formula & symmetry & system & functional & result \\
\hline
orthorhombic TiHf2C3(001) surface & Immm & 19.1 Å thin film & GGA-PBE & density of states within about 0.2 eV of the Fermi energy 0.243 states/eV per atom \\
tetragonal ZnRu2Ge & P4/mmm & - & GGA-PBEsol & density of states within about 0.2 eV of the Fermi energy 1.018 states/eV per atom; average band velocity magnitude at EF 3.653 10⁵ m/s \\
rhombohedral WSiC2(11-20) surface & R3m & 9.3 Å thin film & WC & density of states within about 0.2 eV of the Fermi energy 0.401 states/eV per atom \\
ZrN & P63/mmc & (10-10) surface, 8.2 Å film & r²SCAN & density of states within about 0.2 eV of the Fermi energy 0.355 states/eV per atom \\